Within r²SCAN+rVV10, CaBiInBr6 (P-31c) is found to have a formation energy of -1.28 eV/atom.
Cs2PuS3 (P21/m) was studied in r²SCAN+rVV10, where its energy above hull equals 0.0 meV/atom, its cohesive energy equals 4.11 eV/atom, its density equals 5.22 g/cm³ and its formation energy with spin-orbit coupling equals -1.708 eV/atom.
Within r²SCAN+rVV10 shifted to the HSE06 gap, C10H16ClNO (P21) is found to have a refractive index at long wavelengths of 1.67, an electronic permittivity of 2.79, a refractive index at 589 nm of 1.70, a birefringence at long wavelengths of 0.145, a birefringence at 589 nm of 0.163 and a Abbe number of 33.
Sn4IrRh3Sr2 (P-4m2, tetragonal) was studied in r2SCAN meta-GGA, where its mean Bader charge (Sr) equals 1.42 e, its mean Bader charge (Rh) equals -0.98 e, its mean Bader charge (Ir) equals -1.12 e and its mean Bader charge (Sn) equals 0.30 e.